Computed values

compound, system, method, remark, result
Al/Cl co-substituted rutile TiO2 (1 Ti-site Al and 1 O-site Cl per 8 f.u.), "lowest arrangement found, stress-free, space group Cm, the ideal rutile cell's axes a ≤ b, single domain at 0 K and fixed strain", PBEsol, "the same calculation in r2SCAN+rVV10 missed its lab check; the cell is polar, so this may be a frozen ferroelectric's response; undoped rutile TiO2 comes out much too soft", "large-signal permittivity along c over ±1 MV/cm 82.0; P(1 MV/cm) − P(0) along c in the stiffer sense 6.85 μC cm⁻²; U_stored (1 MV/cm, E ∥ c, stiffer polarity) 3.31 J/cm³; field-induced polarisation along c at 1 MV/cm, softer sense 7.49 μC cm⁻²; volumetric energy density stored on charging to 1 MV/cm along c with the softer bias polarity 3.73 J/cm³"
Ba-alloyed SrZrO3 perovskite with 4 Ba on the Sr sublattice per 8 formula units, "one quasi-random cell, stress-free, space group Pmm2, pseudocubic axes a ≤ b ≤ c, single domain at 0 K and fixed strain", PBEsol, not checked against measurements, ΔD/(ε0 ΔE) along a between E = ±1 MV/cm 65.5; induced dipole moment per unit volume along a at 1 MV/cm 5.71 μC cm⁻²; energy stored per unit volume at 1 MV/cm in the a direction 2.73 J/cm³
rutile TiO2 supercell (8 formula units) with 1 Y and 1 Ta substituting for Ti atoms, "lowest arrangement found, stress-free, space group Cm, the ideal rutile cell's axes a ≤ b, single domain at 0 K and fixed strain", PBEsol, "the same calculation in r2SCAN+rVV10 missed its lab check; the cell is polar, so this may be a frozen ferroelectric's response; undoped rutile TiO2 comes out much too soft", "effective k value along b over ±1 MV/cm 129; induced polarisation along the b axis at 1 MV/cm, in the stiffer sense 9.69 μC cm⁻²; dielectric energy density at 1 MV/cm applied in the less easily polarised sense of the b axis 4.12 J/cm³; induced polarization along b at 1 MV/cm for the field polarity with the larger response 13.00 μC cm⁻²; stored energy density ∫E dP from 0 to 1 MV/cm along b, on the softer side of the P–E curve 5.98 J/cm³"
rutile TiO2 with 1 Al for Ti and 1 Ta for Ti in 8 formula units, "lowest arrangement found, (101) film clamped to the lattice of IrO2, space group P1, the ideal rutile cell's axes, single domain at 0 K and fixed strain", PBEsol, the same calculation in r2SCAN+rVV10 missed its lab check; for one orientation of the dopants; undoped rutile TiO2 comes out much too soft, out-of-plane εr between E = −1 and +1 MV/cm 125; induced OOP polarization at 1 MV/cm (dielectrically stiffer sense) 10.09 μC cm⁻²; volumetric energy storage density (ESD) at 1 MV/cm across the film thickness in the stiffer bias polarity 4.83 J/cm³
a (100) superlattice of rutile TiO2 and GeO2, "3 and 3 cation planes in turn, stress-free, space group P2/m, the ideal rutile cell's axes, single domain at 0 K and fixed strain", r²SCAN+rVV10 with PBEsol's Born charges and ε∞, this method missed its lab check; undoped rutile TiO2 comes out much too soft, finite-field dielectric constant along the stacking direction between ±1 MV/cm 26.3; ΔP⊥ at an out-of-plane field of 1 MV/cm 2.24 μC cm⁻²; stored energy density at an out-of-plane field of 1 MV/cm 1.12 J/cm³
perovskite KNbO3, "(001) film at +2% biaxial strain, space group Amm2, pseudocubic axes a ≤ b, single domain at 0 K and fixed strain", PBEsol, "the same calculation in r2SCAN+rVV10 missed its lab check; the cell is polar, so this may be a frozen ferroelectric's response", "out-of-plane εr between E = −1 and +1 MV/cm 92.4; induced out-of-plane polarisation at a field of 1 MV/cm 8.09 μC cm⁻²; ESD (1 MV/cm, field normal to film) 3.84 J/cm³"
rutile cell of 8 TiO2 formula units with 2 Ti replaced with Al and 1 O atom removed, "lowest arrangement found, (110) film strained 50% of the way to the lattice of RuO2, space group Cm, the ideal rutile cell's axes a ≤ b, single domain at 0 K and fixed strain", PBEsol, "the same calculation in r2SCAN+rVV10 missed its lab check; the cell is polar, so this may be a frozen ferroelectric's response; undoped rutile TiO2 comes out much too soft", out-of-plane εr between E = −1 and +1 MV/cm 30.1; induced OOP polarization at 1 MV/cm (dielectrically stiffer sense) 2.46 μC cm⁻²; volumetric energy storage density (ESD) at 1 MV/cm across the film thickness in the stiffer bias polarity 1.21 J/cm³
rutile TiO2 supercell (8 formula units) with 1 Al and 1 Ta substituting for Ti atoms, "lowest arrangement found, (110) film clamped to the lattice of MoO2, space group Cm, the ideal rutile cell's axes a ≤ b, single domain at 0 K and fixed strain", LDA, "the same calculation in r2SCAN+rVV10 missed its lab check; for one orientation of the dopants; the cell is polar, so this may be a frozen ferroelectric's response; undoped rutile TiO2 comes out much too soft", "out-of-plane εr between E = −1 and +1 MV/cm 68.7; induced out-of-plane polarisation at a field of 1 MV/cm 5.99 μC cm⁻²; ESD (1 MV/cm, field normal to film) 2.96 J/cm³"
Ga/Nb-substituted SrTiO3 in the perovskite structure (1 Ti-site Ga and 1 Ti-site Nb per 8 f.u.), "lowest arrangement found, stress-free, space group P1, pseudocubic axes a ≤ b ≤ c, single domain at 0 K and fixed strain", LDA, "the same calculation in r2SCAN+rVV10 missed its lab check; the cell is polar, so this may be a frozen ferroelectric's response; omits the quantum motion that keeps real SrTiO3 non-polar", "large-signal permittivity along c over ±1 MV/cm 148; P(1 MV/cm) − P(0) along c in the stiffer sense 12.63 μC cm⁻²; U_stored (1 MV/cm, E ∥ c, stiffer polarity) 4.85 J/cm³; field-induced polarisation along c at 1 MV/cm, softer sense 13.35 μC cm⁻²; volumetric energy density stored on charging to 1 MV/cm along c with the softer bias polarity 4.97 J/cm³"
rutile TiO2 supercell (8 formula units) with 2 Al and 1 Mo substituting for Ti atoms, "lowest arrangement found, stress-free, space group Imm2, the ideal rutile cell's axes a ≤ b, single domain at 0 K and fixed strain", LDA, "the same calculation in r2SCAN+rVV10 missed its lab check; the cell is polar, so this may be a frozen ferroelectric's response; undoped rutile TiO2 comes out much too soft", large-signal permittivity along c over ±1 MV/cm 50.7; induced polarization along c at 1 MV/cm 4.40 μC cm⁻²; energy-storage density W at E = 1 MV/cm (E ∥ c) 2.19 J/cm³
"anatase TiO2:Er,Ta (1 Er and 1 Ta at Ti sites, 8-formula-unit cell)", "lowest arrangement found, stress-free, space group P1, the ideal anatase cell's axes a ≤ b, single domain at 0 K and fixed strain", LDA, "the same calculation in r2SCAN+rVV10 missed its lab check; the cell is polar, so this may be a frozen ferroelectric's response", "effective k value along b over ±1 MV/cm 78.7; induced polarisation along the b axis at 1 MV/cm, in the stiffer sense 6.79 μC cm⁻²; dielectric energy density at 1 MV/cm applied in the less easily polarised sense of the b axis 2.84 J/cm³; induced polarization along b at 1 MV/cm for the field polarity with the larger response 6.97 μC cm⁻²; stored energy density ∫E dP from 0 to 1 MV/cm along b, on the softer side of the P–E curve 2.89 J/cm³"
defective SrTiO3 in the perovskite structure with 1 O vacancy and 2 Ti-site Al per 8 f.u., "lowest arrangement found, stress-free, space group Amm2, pseudocubic axes a ≤ b ≤ c, single domain at 0 K and fixed strain", PBEsol, "the same calculation in r2SCAN+rVV10 missed its lab check; the cell is polar, so this may be a frozen ferroelectric's response; omits the quantum motion that keeps real SrTiO3 non-polar", large-signal permittivity along c over ±1 MV/cm 179; induced polarization along c at 1 MV/cm 15.80 μC cm⁻²; energy-storage density W at E = 1 MV/cm (E ∥ c) 4.50 J/cm³
defective BaTiO3 in the perovskite structure with 1 Ba vacancy and 2 Ti-site Ta per 8 f.u., "lowest arrangement found, stress-free, space group Cm, pseudocubic axes a ≤ b ≤ c, single domain at 0 K and fixed strain", r²SCAN+rVV10 with PBEsol's Born charges and ε∞, "this method missed its lab check; the cell is polar, so this may be a frozen ferroelectric's response", "effective k value along b over ±1 MV/cm 98.4; induced polarisation along the b axis at 1 MV/cm, in the stiffer sense 6.37 μC cm⁻²; dielectric energy density at 1 MV/cm applied in the less easily polarised sense of the b axis 2.78 J/cm³; induced polarization along b at 1 MV/cm for the field polarity with the larger response 10.88 μC cm⁻²; stored energy density ∫E dP from 0 to 1 MV/cm along b, on the softer side of the P–E curve 5.28 J/cm³"
perovskite SrHfO3 supercell of 8 formula units with 1 Hf vacancy and 2 O vacancies, "lowest arrangement found, stress-free, space group P1, pseudocubic axes a ≤ b ≤ c, single domain at 0 K and fixed strain", PBEsol, not checked against measurements, "effective k value along b over ±1 MV/cm 26.9; induced polarisation along the b axis at 1 MV/cm, in the stiffer sense 2.28 μC cm⁻²; dielectric energy density at 1 MV/cm applied in the less easily polarised sense of the b axis 1.13 J/cm³; induced polarization along b at 1 MV/cm for the field polarity with the larger response 2.31 μC cm⁻²; stored energy density ∫E dP from 0 to 1 MV/cm along b, on the softer side of the P–E curve 1.16 J/cm³"
Be-doped rock-salt MgO (2 Be replacing Mg in 16 formula units), "one quasi-random cell, (001) film clamped to the lattice of VN, space group P1, pseudocubic axes a ≤ b, single domain at 0 K and fixed strain", PBEsol, "not checked against measurements; r2SCAN+rVV10 misses the rise in permittivity seen in real (Be,Mg)O films", out-of-plane εr between E = −1 and +1 MV/cm 13.2; induced OOP polarization at 1 MV/cm (dielectrically stiffer sense) 1.07 μC cm⁻²; volumetric energy storage density (ESD) at 1 MV/cm across the film thickness in the stiffer bias polarity 0.54 J/cm³
SrTiO3 in its perovskite form, "(001) film at 0% biaxial strain, space group P1, pseudocubic axes a ≤ b, single domain at 0 K and fixed strain", LDA, "the same calculation in r2SCAN+rVV10 missed its lab check; functionals disagree on how polar it is; the cell is polar, so this may be a frozen ferroelectric's response; its symmetry isn't settled; omits the quantum motion that keeps real SrTiO3 non-polar", out-of-plane εr between E = −1 and +1 MV/cm 247; induced OOP polarization at 1 MV/cm (dielectrically stiffer sense) 20.95 μC cm⁻²; volumetric energy storage density (ESD) at 1 MV/cm across the film thickness in the stiffer bias polarity 8.01 J/cm³
anatase TiO2 with 1 Ba for Ti and 2 interstitial H in 8 formula units, "lowest arrangement found, stress-free, space group P1, the ideal anatase cell's axes a ≤ b, single domain at 0 K and fixed strain", PBEsol, the same calculation in r2SCAN+rVV10 missed its lab check; its symmetry isn't settled, "ΔD/(ε0 ΔE) along a between E = ±1 MV/cm 50.0; field-induced polarization along a at 1 MV/cm (stiffer sense) 4.16 μC cm⁻²; energy-storage density W at E = 1 MV/cm (E ∥ a, stiffer sense) 2.05 J/cm³; polarization change ΔP along a under 1 MV/cm applied in the dielectrically softer sense 4.52 μC cm⁻²; stored energy density at 1 MV/cm along a (softer field polarity) 2.22 J/cm³"
perovskite (SrTiO3)_4 cell with La occupying 2 of the Sr positions and 1 more left vacant, "lowest arrangement found, stress-free, space group Amm2, pseudocubic axes a ≤ b ≤ c, single domain at 0 K and fixed strain", r²SCAN+rVV10 with PBEsol's Born charges and ε∞, "this method missed its lab check; the cell is polar, so this may be a frozen ferroelectric's response; omits the quantum motion that keeps real SrTiO3 non-polar", ΔD/(ε0 ΔE) along a between E = ±1 MV/cm 183; induced dipole moment per unit volume along a at 1 MV/cm 16.07 μC cm⁻²; energy stored per unit volume at 1 MV/cm in the a direction 6.13 J/cm³
rutile TiO2 with 2 Al for Ti and 1 O vacancy in 8 formula units, "lowest arrangement found, stress-free, space group Cm, the ideal rutile cell's axes a ≤ b, single domain at 0 K and fixed strain", LDA, the same calculation in r2SCAN+rVV10 missed its lab check; a lower form of the rutile cell exists; undoped rutile TiO2 comes out much too soft, "large-signal permittivity along c over ±1 MV/cm 66.2; P(1 MV/cm) − P(0) along c in the stiffer sense 5.57 μC cm⁻²; U_stored (1 MV/cm, E ∥ c, stiffer polarity) 2.71 J/cm³; field-induced polarisation along c at 1 MV/cm, softer sense 5.98 μC cm⁻²; volumetric energy density stored on charging to 1 MV/cm along c with the softer bias polarity 2.99 J/cm³"
GdAlO3 in its perovskite form, "stress-free, space group Pnma, pseudocubic axes a ≤ b ≤ c, single domain at 0 K and fixed strain", r²SCAN+rVV10 with PBEsol's Born charges and ε∞, not checked against measurements, large-signal permittivity along c over ±1 MV/cm 18.0; induced polarization along c at 1 MV/cm 1.50 μC cm⁻²; energy-storage density W at E = 1 MV/cm (E ∥ c) 0.75 J/cm³
TiO2 (rutile), "(101) film clamped to the lattice of SnO2, space group Pc, the ideal rutile cell's axes, single domain at 0 K and fixed strain", r²SCAN+rVV10 with PBEsol's Born charges and ε∞, "this method missed its lab check; the cell is polar, so this may be a frozen ferroelectric's response; undoped rutile TiO2 comes out much too soft", out-of-plane εr between E = −1 and +1 MV/cm 180; induced OOP polarization at 1 MV/cm (dielectrically stiffer sense) 13.81 μC cm⁻²; volumetric energy storage density (ESD) at 1 MV/cm across the film thickness in the stiffer bias polarity 6.52 J/cm³
anatase-phase TiO2 with 1 Pb substituted for Ti and 1 O atom removed in a cell of 8 formula units, "lowest arrangement found, stress-free, space group Cm, the ideal anatase cell's axes a ≤ b, single domain at 0 K and fixed strain", LDA, the same calculation in r2SCAN+rVV10 missed its lab check; the anatase cell is partly reconstructed, ΔD/(ε0 ΔE) along a between E = ±1 MV/cm 33.3; induced dipole moment per unit volume along a at 1 MV/cm 2.86 μC cm⁻²; energy stored per unit volume at 1 MV/cm in the a direction 1.42 J/cm³
rutile cell of 8 TiO2 formula units with 2 Ti replaced with Y and 1 O atom removed, "lowest arrangement found, stress-free, space group Imm2, the ideal rutile cell's axes a ≤ b, single domain at 0 K and fixed strain", r²SCAN+rVV10 with PBEsol's Born charges and ε∞, this method missed its lab check; undoped rutile TiO2 comes out much too soft, large-signal permittivity along c over ±1 MV/cm 44.4; induced polarization along c at 1 MV/cm 3.84 μC cm⁻²; energy-storage density W at E = 1 MV/cm (E ∥ c) 1.92 J/cm³
anatase TiO2 with 4 In for Ti and 2 O vacancies in 8 formula units, "lowest arrangement found, stress-free, space group C2/m, the ideal anatase cell's axes a ≤ b, single domain at 0 K and fixed strain", r²SCAN+rVV10 with PBEsol's Born charges and ε∞, this method missed its lab check; the anatase cell is partly reconstructed, large-signal permittivity along c over ±1 MV/cm 15.8; induced polarization along c at 1 MV/cm 1.31 μC cm⁻²; energy-storage density W at E = 1 MV/cm (E ∥ c) 0.65 J/cm³